We ran DFT (LDA) on a neutral Zr vacancy in Ga1 Sb2 Ti3 Zr3 in P-62m, hexagonal (27-atom host supercell) and found that its electronic density of states near the Fermi level (within about 0.4 eV) is 0.819 states/eV per atom.
We ran DFT-PBEsol on Nb substituting for V in VPd3 in Pm-3m (1 in 8) and found that its electronic density of states near the Fermi level (within about 0.4 eV) is 0.942 states/eV per atom, its spin polarisation near the Fermi level is 78.55 %, its net spin magnetisation per cell is 9.486 μB and its largest atomic spin magnetic moment is 1.470 μB.